1. Ta(NMe2)5 adsorbed on bare Mo(110), associative (non-dissociative) adsorption at 0.89 nm⁻²: r2SCAN+rVV10 (remark: this method missed its lab check; partly dissociated, with a bond stretched by over 18%; at best metastable, as a reacted form is lower in r2SCAN+rVV10) adsorption energy (negative if bound) -2.59 eV
2. the gas-phase dissociative ionization e⁻ + C5F10O → (CF3)2CFCO + CF3⁺ + 2 e⁻, parent molecule: perfluoro(3-methyl-2-butanone): B2GP-PLYP-D3(BJ)//ωB97X-D3(BJ) (remark: this method's mean absolute error is over its lab check's limit) thermochemical threshold energy at 0 K 12.39 eV
3. monoclinic zirconium(IV) oxide, Hf_Zr-H_i pair, charge -1, C1 symmetry, local vibrational mode: the 2nd highest of 3: r2SCAN meta-GGA isotope shift of the harmonic wavenumber (D in place of the defect's H) -380.9 cm-1, harmonic H/D wavenumber ratio (D in place of the defect's H) 1.392
4. amorphous gallium-zinc oxide (1:1 Ga:Zn), O atom (bonded to 2 Ga and 1 Zn at 1.87 to 1.92 Å), pristine structure from quench run 2: r2SCAN with semicore states (remark: such values missed their lab check; a learned potential made the glass) quadrupole coupling C_Q of ¹⁷O 4.43 MHz
5. dissociative electron attachment to gas-phase MoCl(CO) producing MoCl⁻ and CO: B2GP-PLYP-D3(BJ)//ωB97X-D3(BJ) (remark: not checked against measurements; a ground state's spin is unsure) thermochemical threshold energy at 0 K 0.40 eV
6. parallel-aligned van der Waals bilayer of HfSe2 atop GaSe undergoing the AbbA BcA to AbbA CaB sliding transition, site letters run upward, cations lowercase and anions uppercase, layers constrained to equal in-plane lattice constants: DFT-LDA (remark: not checked against measurements; the LDA lacks long-range dispersion) interlayer binding energy (in AbbA BcA stacking) 11.29 meV/Å²
7. indium gallium zinc oxide (InGaZnO4) [P2/m], W_In-V_Ga pair, Ga and Zn ordered in rows, charge +2, spin 1, on the In site with 6 O at a mean 2.19 Å, about C1 symmetry, nucleus: Ga with 5 O at 1.86 to 2.17 Å, 4.01 Å from the atom with the most spin: DD-PBE0 on HSE06 geometries quadrupole coupling eQVzz/h of ⁶⁹Ga -13.3 MHz, net spin on the atom (in its Voronoi cell) -0.010 electrons
8. TiO2 (rutile), (111)-oriented film at 25% of the full misfit strain on RuO2, C2/m symmetry, axes of the ideal rutile cell, a ≤ b: DFT-LDA (remark: the same calculation in PBEsol on the r2SCAN+rVV10 structure missed its lab check) optical permittivity along a 7.48, optical permittivity along b 7.48, optical permittivity along c 8.85
9. rutile tin(IV) oxide, diffusion of interstitial C, path: the lowest for long-range travel along one line, charge +4: HSE06 hybrid DFT (remark: a rival form or path lies close; not checked against measurements) migration volume (positive if pressure raises the barrier) -1.4 Å³, slope of the migration barrier with tensile biaxial strain in the (001) plane 168 meV/%, slope of the migration barrier with tensile strain under uniaxial stress along [100] (minimum over orientations) 7 meV/%, slope of the migration barrier with tensile strain under uniaxial stress along [100] (maximum over orientations) 63 meV/%
10. VSi2 [P6222], randomly placed V vacancies, 12.2 per 100 lattice sites, or 37% of the V sites: GGA-PBEsol density of states at the Fermi level 0.45 states/(eV atom)
11. m-hafnium(IV) oxide, F_O-V_O pair, O sites with 4 Hf ligands, mean bond length 2.20 Å, and 3 Hf ligands, mean bond length 2.08 Å, net spin moment 0 μB when the charge is -1 and 1 μB when it is -2: DD-r2SCAN mass-weighted displacement ΔQ between the charge states (-1/-2) 2.67 amu^½ Å, largest displacement of an atom between the charge states (-1/-2) 0.16 Å
12. β-Si3N4(0001) with 6.0 OH and 6.0 NH per nm², reaction O-H* + HfCpCl3 → O-Hf(C5H5)Cl2* + HCl (HfCpCl3 = trichloro(cyclopentadienyl)hafnium), 1.50 nm² cell: r2SCAN+rVV10 (remark: the slab has a lower form) length of the new Hf-O bond in the product 1.92 Å
13. wet-etch step in which H3PO4 in water breaks the Al-N bond of the AlN cluster model Al(OH)2(H2O)-NHAl(OH)2(H2O), with 3 extra explicit water molecules and 1 M etchant, route where the new group first attaches to the metal: PBE0-D3(BJ)/SMD//B3LYP-D4 (remark: this method missed its lab check; includes the metal's uptake of water; the metal may hold too few waters; forms with a further bridge, which can be much lower, were left out) Gibbs energy of the reactant complex relative to the separated reactants (25 °C) -29.1 kJ/mol, Gibbs energy of the first transition state relative to the separated reactants (Al-O forms, 25 °C) -12.1 kJ/mol, Gibbs energy of the intermediate relative to the separated reactants (with the bond whole and a new group other than water on the metal, 25 °C) -61.2 kJ/mol, Gibbs energy of the second transition state relative to the separated reactants (Al-N breaks, 25 °C) -9.0 kJ/mol, Gibbs energy of the product complex relative to the separated reactants (25 °C) -96.7 kJ/mol
14. Mg-doped, O-deficient anatase TiO2 (1 Mg_Ti + 1 V_O in 8 f.u.), single-domain Cm phase, lowest-energy configuration sampled, clamped at its stress-free lattice, 0 K, parent anatase axes ordered a ≤ b: DFT-LDA (remark: the same calculation in r2SCAN+rVV10 missed its lab check; the anatase cell is probably only metastable; the cell is polar, so this may be a frozen ferroelectric's response) permittivity between fields of ±1 MV/cm (along b) 61.7, polarization induced by 1 MV/cm (along b, in the stiffer sense) 4.76 μC/cm², energy density stored at 1 MV/cm (along b, in the stiffer sense) 2.10 J/cm³, polarization induced by 1 MV/cm (along b, in the softer sense) 5.99 μC/cm², energy density stored at 1 MV/cm (along b, in the softer sense) 2.66 J/cm³
15. amorphous In-Ga-Zn-O (In:Ga:Zn = 4:1:1), O atom (bonded to 4 In; to 3 In without the defect; 2.82 Å from the defect) at interstitial H (charge -1; as H on metal; nearest metals Zn at 1.7 Å, In at 2.3 Å, In at 2.4 Å, In at 2.5 Å and In at 3.0 Å): HSE06 on r2SCAN geometries (remark: such values missed their lab check; a learned potential made the glass; usually not the lowest form at this charge; includes a lasting rearrangement of the glass) quadrupole coupling C_Q of ¹⁷O -3.30 MHz
16. MgO [Fm-3m], N on O's site, charge +2, spin 1/2, about C2v symmetry, nucleus: O with 6 Mg at 2.10 to 2.16 Å, 2.72 Å from the atom with the most spin, mean of 4 alike: r2SCAN on HSE06 geometries (remark: this charge is never the stable one; the sign means little, as η is near 1) quadrupole coupling eQVzz/h of ¹⁷O 0.84 MHz
17. Si–Si bond cleavage in the silicon cluster model SiH2(SiH3)-SiH3 by HF2⁻ in the presence of NH4⁺ in aqueous solution, 3 additional explicit water molecules, 1 M preassociated etchant, direct pathway without an adduct, not the lowest pathway found: r2SCAN-D4/SMD//B3LYP-D4 (remark: this method missed its lab check) Gibbs energy barrier at 25 °C (largest rise from the reactants or any minimum reached first) 107.5 kJ/mol
18. Cu2O(100) with 5.6 bridging OH per nm² (a model of copper's native oxide), inhibitor layer of acetic acid (bound by AcOH + OH* → C2H3O2* + H2O), 1.43 nm² cell, 0.7 molecules per nm²: r2SCAN+rVV10 fraction of the surface covered by the molecules' van der Waals spheres 0.13, diameter of the widest opening 11.3 Å, mean height of the molecules' top atoms above the surface 3.0 Å
19. otherwise H-covered Si(001)-2×1, reaction SiHCl3(g) → SiCl3* + H* (dissociative adsorption; SiCl3 goes to the Si atom and H to the Ge atom) at the two atoms of one dimer (bare Si and bare Ge), 2.36 nm² cell: r2SCAN+rVV10 (remark: this method missed its lab check on barriers) activation barrier (from the adsorbed state) 0.62 eV, transition-state energy (relative to the separated reactants) 0.23 eV, reverse barrier 2.42 eV, overall barrier (largest rise from any state to a later one) 0.62 eV
20. gaseous TiC9ClH21O3 in the saturated vapor over solid Ti2(OiPr)6Cl2, molecular crystal, space group P43212, 4 formula units per primitive cell: r2SCAN-D4//rev-vdW-DF2 (remark: the same calculation in rev-vdW-DF2 missed its lab check on differences between like compounds; melting and decomposition are ignored; this method overstates metal-organics' vapor pressures, on average over tenfold; a very soft mode may overstate the entropy and pressure) mole fraction (at the temperature where the vapor pressure is 1 Torr) 1
21. amorphous SiO2 surface bearing 4.1 OH groups per nm², Mo(CO)6 adsorbed on a full inhibitor layer of bis(dimethylamino)dimethylsilane (bound by SiMe2(NMe2)2 + H* → SiC4H12N* + C2H7N; 2.1 per nm²), less one molecule per cell,, in-plane cell area 1.45 nm², pressure of the gas 10 Pa: transition-state theory on ωB97M-V//r2SCAN+rVV10 (remark: not checked against measurements; one patch of a glass that a learned potential made; the reference layer relaxed to a lower form; the slab has a lower form; with estimated vibrations) log10 of the equilibrium fractional coverage by the intact molecule, ignoring reactions (250 °C) -7.1
22. reaction TiCpCl3(g) + 4 SiH2I2(g) → TiSi2(s) + CpH(g) + 3/2 SiCl2(g) + 1/2 SiI2(g) + 7 HI(g): optB88-vdW//rev-vdW-DF2 (remark: this method missed its lab check, putting depositions too far uphill) electronic reaction energy 8.41 eV, reaction free energy with each gas at 1 bar (200 °C) 4.91 eV, reaction free energy with each gas at 1 bar (300 °C) 4.26 eV, reaction free energy with each gas at 1 bar (400 °C) 3.61 eV
23. the reaction cyclo[CH(CH3)CH2CH2CH2CH2]* → cyclo[C(CH3)CH2CH2CH2CH2]* + H* on Ir(211): harmonic transition-state theory on RPBE//rev-vdW-DF2 log10 of the backward rate constant in s⁻¹ (300 °C, per site at unit coverages) 3.6, log10 of the reaction probability per collision from the gas (300 °C) -12.0
24. first transition state in the aqueous cleavage of the Si-C bond of Si(OH)3-CH3 (a cluster model of a low-k organosilicate) by HF with H3O⁺, 3 further explicit waters, etchant at 1 mol/L, its parts already together, associative path; at this point: Si-F forms and 3 H transfers: ωB97M-V/SMD//B3LYP-D4 Si-C Wiberg bond order (bond to the leaving group) 0.80, intrinsic atomic orbital charge on the central Si 1.82 e, intrinsic atomic orbital charge on the leaving C -0.93 e, Si-F Wiberg bond order (forming bond) 0.21
25. gaseous Si(NH3)⁻, in loosely held pieces, anion of: amminesilicon: ωB97M-V//ωB97X-D3(BJ) ground-state spin multiplicity 4
26. WSi2 [I4/mmm], C11b structure, in compression along [100], other stresses relaxed: GGA-PBEsol true compressive stress (at 0.8% compressive strain) 3.28 GPa, true compressive stress (at 2% compressive strain) 8.29 GPa, true compressive stress (at 4% compressive strain) 17.0 GPa, true compressive stress (at 6% compressive strain) 25.6 GPa, true compressive stress (at 8% compressive strain) 34.1 GPa, true compressive stress (at 10% compressive strain) 42.0 GPa
27. gas-phase reaction WF6 + Si(OSiH3)3 → WF5 + SiF(OSiH3)3, second reactant: a molecular model of an E′ centre, which is a threefold Si with an unpaired electron; surface modeled: silica: transition-state theory with Eckart tunneling on r2SCAN-D4//ωB97X-D3(BJ) (remark: not checked against measurements; overstated, as the saddle lies below the reactants; strong spin-orbit coupling is left out) log10 of the rate constant in cm³ molecule⁻¹ s⁻¹ (100 °C, high-pressure limit) -11.4, log10 of the rate constant in cm³ molecule⁻¹ s⁻¹ (200 °C, high-pressure limit) -11.9, log10 of the rate constant in cm³ molecule⁻¹ s⁻¹ (300 °C, high-pressure limit) -12.2, log10 of the rate constant in cm³ molecule⁻¹ s⁻¹ (400 °C, high-pressure limit) -12.4
28. fluorinated α-Al2O3(0001), with 15.3 F per nm², ligand transfer F* + SiCl4 → Cl* + SiFCl3, which hands Cl to a top Al atom (originally bonded to 3 O and 3 F), 1.37 nm² cell: r2SCAN+rVV10 Cl-Al distance at the transition state (a bond that the reaction forms) 2.20 Å, Si-F distance at the transition state (a bond that the reaction forms) 1.82 Å, Si-Cl distance at the transition state (a bond that the reaction breaks) 2.42 Å, F-Al distance at the transition state (a bond that the reaction breaks) 1.81 Å, lower bound on the transition state's imaginary frequency 59 cm-1
29. gas-phase reaction W(CO)5(SMe2) → W(CO)5 + Me2S: CCSD(T)//PBE0-D3(BJ) bond dissociation enthalpy at 298 K 158.5 kJ/mol
30. elemental ruthenium (Ru) [P63/mmc], Ag replacing Ru at the I_2 fault, (0001) plane,: PBEsol on r2SCAN geometries (remark: not checked against measurements; the reference site may not be converged) segregation energy (on the site nearest the fault plane, negative if bound) -0.605 eV
31. gas-phase reaction NbBr4 → NbBr3 + Br: CCSD(T)//PBE0-D3(BJ) (remark: not checked against measurements) reaction enthalpy at 298 K 336.5 kJ/mol
32. interstitial hydrogen close to the interface between pseudomorphic Al0.25Ga0.75N and GaN(0001), 0.1 Å into the Al0.25Ga0.75N from interface 2, the N face, (000-1), of GaN against Al0.25Ga0.75N, bonded to 1 Ga + 1 N at charge +1, bonded to 1 Al + 2 Ga at charge -1: HSE06 hybrid DFT (remark: one site in one model; this method missed its lab check) transition level above valence band of GaN (+1/-1) 2.77 eV, transition level below conduction band of GaN (+1/-1) 0.44 eV, transition level above valence band of Al0.25Ga0.75N (+1/-1) 2.98 eV, transition level below conduction band of Al0.25Ga0.75N (+1/-1) 0.73 eV